When the LiOH(001) [P4/nmm]/CdCN2(01-12) [R-3m] interface is calculated with r²SCAN+rVV10, the work of separation is 0.358 J/m², the shortest distance across is 1.96 Å and the interface dipole is -1.57 eV.
When Te2SeO7 (Pmn21) is calculated with r²SCAN+rVV10, the work of adhesion to Ag(001) by r2SCAN+rVV10 is 0.65 J/m², the energy of the interface with Ag(001) by r2SCAN+rVV10 is 0.98 J/m² and the wetting ratio with Ag(001) by r2SCAN+rVV10 is 0.25.
When the NbRh3(111) [Pm-3m]/Mg3Sb2(0001) [P-3m1] interface, fit 2 is calculated with r²SCAN+rVV10, the shortest distance across is 2.65 Å and the interface dipole is 2.61 eV.
We ran r²SCAN+rVV10 on the Pt(111) [Fm-3m]/Cu3PSe4(010) [Pmn21] interface (remark: this method failed a lab check: work of separation) and found that its work of separation is 1.81 J/m².
When P-3m1 Ti2O(01-11) on P63mc InN(10-10) is calculated with r²SCAN+rVV10, the shortest distance across is 1.85 Å and the interface dipole is -1.01 eV.
When Ba4PdN2Br (#166) is calculated with r²SCAN+rVV10, the formation energy is -0.93 eV per atom.
When the PbBrF(001) [P4/nmm]/SiC(110) [F-43m] interface is calculated with r²SCAN+rVV10, the work of separation is 0.315 J/m², the shortest distance across is 2.63 Å and the interface dipole is -0.685 eV.
When amorphous Al0.5Ba0.5O0.76N0.33 on GaN is calculated with dielectric-dependent PBE0 (remark: a learned potential made the glass), the theoretical insulator gap is 3.38 eV.
When the GaP(110) [F-43m]/MoO3(100) [Pnma] interface is calculated with r²SCAN+rVV10, the work of separation is 0.539 J/m², the shortest distance across is 1.63 Å and the interface dipole is -1.52 eV.
When the Li2O(111)–Pt(001) interface is calculated with r²SCAN+rVV10 with HSE06 band edges, the electron barrier is 4.63 eV.
We ran DFT-r2SCAN on Zr2Ta3Si (#194) and found that its density is 10.85 g/cm³, its cohesive energy is 6.87 eV/atom and its states at Fermi level is 1.241 per eV per atom.
When the CdSe(110) [F-43m]/AlSb(110) [F-43m] interface is calculated with r²SCAN+rVV10, the work of separation is 1.28 J/m², the shortest distance across is 2.44 Å and the interface dipole is -0.00529 eV.